DFT results

Formula, Case, Theory, Remark, Dissociation energy at 0 K [eV]
gas-phase dissociation BMe2Et⁺ → BMeEt + CH3⁺, -, ωB97M-V//ωB97X-D3(BJ), not checked against measurements, 4.90
gas-phase dissociation CH2tBu⁻ → tBu + CH2⁻, parent molecule: neopentyl radical, ωB97M-V//ωB97X-D3(BJ), not checked against measurements, 3.49
gas-phase dissociation ZnHEt⁺ → ZnEt + H⁺, -, ωB97M-V//ωB97X-D3(BJ), not checked against measurements, 8.01
gas-phase dissociation ScCl2(OEt)⁺ → ScCl(OEt)⁺ + Cl, -, ωB97M-V//ωB97X-D3(BJ), not checked against measurements, 1.68
unimolecular decomposition of the free TaClBr2 cation to Cl + TaBr2⁺, -, ωB97M-V//ωB97X-D3(BJ), not checked against measurements, 4.99
breakup of the free Ni(N2)⁺ cation into a neutral Ni atom and the fragment ion N2⁺, -, ωB97M-V//ωB97X-D3(BJ), "not checked against measurements; unsure, as CCSD(T) disagrees", 9.56
gas-phase dissociation Si(nPr)Cl2⁻ → Si(nPr)Cl + Cl⁻, -, ωB97M-V//ωB97X-D3(BJ), not checked against measurements, 2.01
the gas-phase dissociation SnMe(OH)⁺ → SnMe⁺ + OH, -, ωB97M-V//ωB97X-D3(BJ), not checked against measurements, 2.41
gas-phase dissociation InMe(vinyl)⁺ → InMe⁺ + C2H3, -, ωB97M-V//ωB97X-D3(BJ), not checked against measurements, 2.97
gas-phase dissociation ZrCp(OH)3⁻ → Zr(OH)3 + Cp⁻, -, ωB97M-V//ωB97X-D3(BJ), not checked against measurements; the ion is at best metastable, 1.69
gas-phase unimolecular decomposition of the RuO3F cation to RuO3 + F⁺, -, ωB97M-V//ωB97X-D3(BJ), "not checked against measurements; unsure, as CCSD(T) disagrees; the double hybrid and the other functionals disagree", 9.66
breakup of the free negative ion MoCl(NH2)⁻ into Mo(NH2) and Cl⁻ fragments, -, ωB97M-V//ωB97X-D3(BJ), not checked against measurements; a ground state's spin is unsure; a structure keeps a stray imaginary mode, 1.99
gas-phase reaction In(NCO)⁻ → In⁻ + NCO, -, ωB97M-V//ωB97X-D3(BJ), not checked against measurements; an atom's spin-orbit lowering may be too small, 4.51
breakup of the free negative ion La(SiH3)Cl2⁻ into La(SiH3)Cl and Cl⁻ fragments, -, ωB97M-V//ωB97X-D3(BJ), not checked against measurements, 3.31
the gas-phase dissociation dmae⁺ (rearranged) → (CH3)2NCH2CH2⁺ (rearranged) + O, parent molecule: 2-dimethylaminoethoxyl radical, ωB97M-V//ωB97X-D3(BJ), not checked against measurements, 3.86
gas-phase unimolecular decomposition of the HOF cation to OH + F⁺, -, ωB97M-V//ωB97X-D3(BJ), not checked against measurements, 6.95
gas-phase dissociation Htriaz⁺ (rearranged) → (CH3)2CHNN⁺ (as loosely held pieces) + NHiPr, "parent molecule: 1,3-diisopropyltriazene", ωB97M-V//ωB97X-D3(BJ), not checked against measurements; the ion is at best metastable, 0.88
gas-phase dissociation Ta(iPr)F4⁺ → TaF4 + iPr⁺, -, ωB97M-V//ωB97X-D3(BJ), not checked against measurements, 0.95
gas-phase dissociation SiH2(OMe2)⁺ → SiH(OMe2) + H⁺, -, ωB97M-V//ωB97X-D3(BJ), not checked against measurements, 9.88
the gas-phase dissociation SeH(SiMe3)⁺ → SeH + SiMe3⁺, -, ωB97M-V//ωB97X-D3(BJ), not checked against measurements, 1.13
unimolecular decomposition of the free SnHI3 cation to I + SnHI2⁺, -, ωB97M-V//ωB97X-D3(BJ), not checked against measurements, 0.86
gas-phase unimolecular decomposition of the N2H cation to N2 + H⁺, parent molecule: diazenyl radical, ωB97M-V//ωB97X-D3(BJ), not checked against measurements, 4.89
gas-phase dissociation GeMe3(CF3)⁺ → GeMe2(CF3)⁺ + CH3, -, ωB97M-V//ωB97X-D3(BJ), not checked against measurements, 1.25
unimolecular decomposition of the free SiF2BrI cation to I + SiF2Br⁺, -, ωB97M-V//ωB97X-D3(BJ), not checked against measurements, 1.39